Calculated properties

With rev-vdW-DF2, we obtain for the band of the wag of NH2 bonded to Hf and Si (one mode per cell) at the reacting site before the step N-Hf(NH2)(NMe2)2* + NH3 → N-Hf(NH2)2(NMe2)* + HNMe2 (earlier: Hf(NMe2)4 binds at N-H and loses NMe2 as HNMe2, then NH3 replaces the grafted group's NMe2 with NH2, releasing HNMe2) on NH2/NH-terminated β-Si3N4(0001) (6.0 NH2 nm⁻², 6.0 NH nm⁻²) (cell area 1.5 nm²) (remark: such values missed their lab check in r2SCAN+rVV10) a harmonic wavenumber of 801 cm-1. Calculations on an O_{N}-Fe_{Ga} pair in α-GaN (charge 0, spin 2, about Cs symmetry, nucleus: O with 3 Ga at 1.96 to 1.98 Å and 1 Fe at 2.20 Å, part of the defect, 2.2 Å from the atom with the most spin) with r²SCAN on HSE06 geometries yield a quadrupole coupling eQVzz/h of ¹⁷O of 2.71 MHz and a net spin on the atom (in its Voronoi cell) of 0.048 electrons. With binary-encounter-Bethe (BEB) theory on Hartree-Fock orbitals with an ωB97M-V threshold, we obtain for gaseous SiF3(OCH2CF3) (name: trifluoro(2,2,2-trifluoroethoxy)silane) (remark: this method missed its lab check) a peak total electron-impact ionization cross section of 11.8 Å². Calculations on the reaction GeCl3* → GeCl2* + Cl* (decomposition of an adsorbed fragment; the group's Cl moves to a surface Ge atom that is two bonds from its site, and its Ge atom bonds to a surface Ge atom that is two bonds from its site) at the two atoms of one dimer (Ge-GeCl3 and Ge-Cl) on otherwise uncovered germanium (001) surface with 2×1 periodicity (2.56 nm² surface cell) with r²SCAN+rVV10 (remark: a state with two lone dangling bonds may have a lower, spin-polarized form; other bonds change too) yield a length of the new Cl-Ge bond in the product of 2.18 Å and a length of the new Ge-Ge bond in the product of 2.56 Å. With DFT-r2SCAN, we obtain for migration of the Cd interstitial in hafnium carbide HfC in #225 a Bader charge of Cd (in the lowest state) of -0.41 e, a magnetic moment of Cd (in the lowest state) of 0 μB, a relaxation volume (in the lowest state) of 23.8 Å³, a shortest Cd-C distance (in the lowest state) of 2.26 Å and a shortest Cd-Hf distance (in the lowest state) of 2.56 Å. With transition-state theory on RPBE with PBEsol's prefactor, we obtain for a single Pd adatom at a close-packed step of Ta(110) (remark: the same calculation in r2SCAN+rVV10 missed its lab check on barriers) a rate per path of hopping along the step's foot (25 °C) of 60000 s⁻¹, a rate per path of hopping along the step's foot (100 °C) of 2e+06 s⁻¹, a rate per path of hopping along the step's foot (250 °C) of 1.1e+08 s⁻¹ and a rate per path of hopping along the step's foot (400 °C) of 9.6e+08 s⁻¹. Calculations on a v_{O}-Ti_{Zr} pair in monoclinic ZrO2 in #14 (charge 0, spin 1, on the O site with 3 Zr at a mean 2.09 Å, about C1 symmetry, nucleus: Zr with 6 O at 2.03 to 2.26 Å, 3.39 Å from the atom with the most spin) with DFT-HSE06 (remark: hardly checked against measurements for such a metal; the isotropic part lacks core polarization) yield an axial ⁹¹Zr hyperfine coupling b (A∥ = a + 2b) of -4.89 MHz. Calculations on a Hf atom (in C9H24HfN3; bonded to 3 N, and to 2 O of the surface) of the adsorbed product of the step O-H* + Hf(NEtMe)4 → O-Hf(NEtMe)3* + HNEtMe on hydroxylated wurtzite ZnO(10-10) slab with surface densities of 3.0 terminal OH, 3.0 bridging OH and 3.0 H2O per nm² (adsorbed at an areal density of 0.75/nm²) with HSE06 ΔSCF on r²SCAN+rVV10 geometries (remark: its lab check passed, but had no case like this; its calibration, in a metal, may not carry over; the product may have lower forms; less sure for a transition metal in a compound) yield a core-level Hf 4f7/2 binding energy (from the vacuum level of the adsorbate-free surface, calibrated to one measured line) of 19.94 eV. With r²SCAN+rVV10, we obtain for a substrate-free ZrO2 film with a thickness of 6 cation layers, cut parallel to the (100) plane of the polar Pca21 crystal (1×2 surface supercell, polar axis c, bare, 1 Ce on the Zr sublattice per 51 Å² cell, dopants in the middle layers) (remark: not checked against measurements; the doped film is only metastable) a solution energy (taking up fluorite CeO2 and giving off monoclinic ZrO2) of 0.584 eV per Ce and a magnitude of the change on doping in the vacuum-level step of 0.06 eV. With r²SCAN with semicore states, we obtain for a Ga atom (bonded to 5 O at 1.88 to 2.00 Å) (the lower in coupling of 2 such) in In-Ga-O in the amorphous phase (In:Ga at. ratio 1:5) (defect-free quenched configuration #5) (remark: such values missed their lab check; a learned potential made the glass) a quadrupole coupling C_Q of ⁷¹Ga of 10.8 MHz. With harmonic transition-state theory on RPBE//rev-vdW-DF2, we obtain for the reaction Al(CH3)3* → Al(CH3)2* + CH3* on Al/Ni-terminated NiAl(110) precovered with 2.4 acac per nm² (1.64 nm² cell, acac: acetylacetonate) a log10 of the backward rate constant in s⁻¹ (300 °C, per site at unit coverages) of 4.1. Calculations on the aqueous cleavage of the Ge-F bond of Ge(OH)3-F by F⁻ (3 additional explicit water molecules, 1 M etchant, associative mechanism) with DLPNO-CCSD(T)/CBS//B3LYP-D4 plus ωB97M-V/SMD solvation (remark: this method missed its lab check; the change with temperature is unreliable) yield a log10 of the Eyring rate per bond in s⁻¹ (80 °C, 1 mol/L of etchant) of 7.2.